Computed values

| Compound | System | Functional | Remark | Result |
|---|---|---|---|---|
| bare wurtzite ZnO(10-10) | ordered monolayer of the phosphonic acid C4H11O3P (R-PO(OH)2 → RPO3H* + H*, R = butyl, H* on a surface anion), 2.39 molecules per nm², 2 per cell | rev-vdW-DF2 | not checked against measurements; protons moved, so the layer isn't quite the equation's product | per-molecule reaction energy ΔE_r (from the uncoated surface and gaseous reactant, ΔE_r < 0 favorable) -3.58 eV; energy change per unit area on reaction of the gas with the uncoated surface (negative if energy is released) -8.5 eV/nm² |
| bare Ta(110) | ordered monolayer of the thiol C4H10S (R-SH → RS* + ½ H2, R = butyl), 5.21 molecules per nm², 2 per cell | rev-vdW-DF2 | not checked against measurements | per-molecule reaction energy ΔE_r (from the uncoated surface and gaseous reactant, ΔE_r < 0 favorable) -2.85 eV; energy change per unit area on reaction of the gas with the uncoated surface (negative if energy is released) -14.9 eV/nm²; work function of the surface without the monolayer 5.01 eV |
| hydroxylated α-Al2O3(0001), with 15.3 bridging OH per nm² | ordered monolayer of the silanetriol C2H8O3Si (O-H* + R-Si(OH)3 → O-Si(OH)2R* + H2O, R = ethyl), 5.11 molecules per nm², 1 per cell | optB88-vdW on rev-vdW-DF2 geometries | not checked against measurements; the silanes aren't cross-linked | per-molecule reaction energy ΔE_r (from the uncoated surface and gaseous reactant, ΔE_r < 0 favorable) -0.24 eV |
| clean (001) surface of monoclinic HfO₂ | ordered monolayer of the sulfonic acid C12H26O3S (R-SO3H → RSO3* + H*, R = dodecyl, H* on a surface anion), 2.53 molecules per nm², 2 per cell | BEEF-vdW on rev-vdW-DF2 geometries | not checked against measurements; includes a rearrangement of the surface | per-molecule reaction energy ΔE_r (from the uncoated surface and gaseous reactant, ΔE_r < 0 favorable) -3.20 eV |
| clean (1̄11) surface of monoclinic ZrO₂ | ordered monolayer of the phosphonic acid C4H11O3P (R-PO(OH)2 → RPO3H* + H*, R = butyl, H* on a surface anion), 4.51 molecules per nm², 2 per cell | optB88-vdW on rev-vdW-DF2 geometries | not checked against measurements; a proton has passed between the heads, so the equation gives their average form | per-molecule reaction energy ΔE_r (from the uncoated surface and gaseous reactant, ΔE_r < 0 favorable) -3.10 eV |
| unmodified Cu₂O (111) surface | ordered monolayer of the sulfonic acid C10H5F17O3S (R-SO3H → RSO3* + H*, R = 1H,1H,2H,2H-perfluorodecyl, H* on a surface anion), 1.61 molecules per nm², 1 per cell | optB88-vdW on rev-vdW-DF2 geometries | not checked against measurements; a non-stoichiometric surface may be more stable; includes a rearrangement of the surface | per-molecule reaction energy ΔE_r (from the uncoated surface and gaseous reactant, ΔE_r < 0 favorable) -3.14 eV |
| bare Ag(111) | ordered monolayer of the phosphonic acid C10H6F17O3P (R-PO(OH)2 → RPO3H* + ½ H2, R = 1H,1H,2H,2H-perfluorodecyl), 3.47 molecules per nm², 1 per cell | BEEF-vdW on rev-vdW-DF2 geometries | not checked against measurements | per-molecule reaction energy ΔE_r (from the uncoated surface and gaseous reactant, ΔE_r < 0 favorable) -1.58 eV; work function of the surface without the monolayer 4.68 eV |
| bare rutile TiO2(110) | ordered monolayer of the thiol C18H38S (R-SH → RS* + H*, R = octadecyl, H* on a surface anion), 5.23 molecules per nm², 2 per cell | BEEF-vdW on rev-vdW-DF2 geometries | not checked against measurements; sensitive to the slab's thickness; not every molecule is bonded to the surface; protons moved, so the layer isn't quite the equation's product | per-molecule reaction energy ΔE_r (from the uncoated surface and gaseous reactant, ΔE_r < 0 favorable) -1.47 eV |
| clean Ru(0001) | ordered monolayer of the carboxylic acid C13H26O2 (R-COOH → RCOO* + ½ H2, R = dodecyl), 4.54 molecules per nm², 2 per cell | r2SCAN+rVV10 on rev-vdW-DF2 geometries | not checked against measurements | per-molecule reaction energy ΔE_r (from the uncoated surface and gaseous reactant, ΔE_r < 0 favorable) -2.52 eV; work function of the surface without the monolayer 5.16 eV |
| clean (001) surface of monoclinic WO₃ | ordered monolayer of the carboxylic acid C12H24O2 (R-COOH → RCOO* + H*, R = undecyl, H* on a surface anion), 3.69 molecules per nm², 2 per cell | rev-vdW-DF2 | not checked against measurements; protons moved, so the layer isn't quite the equation's product | per-molecule reaction energy ΔE_r (from the uncoated surface and gaseous reactant, ΔE_r < 0 favorable) -2.14 eV; energy change per unit area on reaction of the gas with the uncoated surface (negative if energy is released) -7.9 eV/nm² |
| clean Cu(111) | ordered monolayer of the phosphonic acid C2H7O3P (R-PO(OH)2 → RPO3H* + ½ H2, R = ethyl), 4.55 molecules per nm², 1 per cell | r2SCAN+rVV10 on rev-vdW-DF2 geometries | not checked against measurements | per-molecule reaction energy ΔE_r (from the uncoated surface and gaseous reactant, ΔE_r < 0 favorable) -1.74 eV; work function of the surface without the monolayer 4.94 eV |
| β-Si3N4(0001) with 6.0 OH and 6.0 NH per nm² | ordered monolayer of the silanetriol C2H8O3Si (O-H* + R-Si(OH)3 → O-Si(OH)2R* + H2O, R = ethyl), 4 molecules per nm², 2 per cell | optB88-vdW on rev-vdW-DF2 geometries | not checked against measurements; the silanes aren't cross-linked | per-molecule reaction energy ΔE_r (from the uncoated surface and gaseous reactant, ΔE_r < 0 favorable) -0.83 eV |